Q: What does HSE06 give for Si on B's site in h-BN [P63/mmc] (at the measured lattice, charge 0, spin 1/2, about C3v symmetry, nucleus: B with 3 N at 1.45 Å, 3.28 Å from the atom with the most spin, mean of 3 alike) (remark: in a test radical the isotropic part was over 25% off the all-electron value)?
A: The principal ¹¹B hyperfine value (smallest in size) is 0.72 MHz, the principal ¹¹B hyperfine value (middle in size) is -1.96 MHz, the principal ¹¹B hyperfine value (largest in size) is -2.60 MHz and the core-polarization part of the isotropic ¹¹B hyperfine coupling is 0.20 MHz.

Q: What does HSE06 give for a substitutional lutetium impurity at the hafnium site adjacent to a substitutional tungsten impurity at the hafnium site in monoclinic HfO<sub>2</sub> [P2<sub>1</sub>/c, monoclinic] (charge -1, spin 1, about C1 symmetry, nucleus: Hf with 7 O at 2.05 to 2.25 Å, 3.41 Å from the atom with the most spin) (remark: hardly checked against measurements for such a metal; the isotropic part lacks core polarization)?
A: The principal ¹⁷⁷Hf hyperfine value (smallest in size) is 7.34 MHz, the principal ¹⁷⁷Hf hyperfine value (middle in size) is 7.82 MHz and the principal ¹⁷⁷Hf hyperfine value (largest in size) is 8.28 MHz.